Simulation summary

When In2Ga2PAs3 in P-4m2 is calculated with LDA, the calculated highest occupied to lowest unoccupied eigenvalue gap is 0.052 eV.